DFT results

DFT-PBEsol gives the step along [011] on the Al-terminated (100) surface of cubic AlNi [Pm-3m] (unreconstructed single-layer step, from vicinal (6 -1 1) with terrace width 12.2 Å, most stable edge termination in PBEsol at midpoint chemical potentials, its lowest-coordinated atom being 7-fold coordinated Al, deficient by 1 Al per period relative to the bulk and terraces, for the 10-fold coordinated Al atom (2.98 Å cutoff)) an outward displacement from the bulk site (normal to the vicinal surface) of 0.07 Å and a mean change in its bond lengths from the bulk of 0.1 %.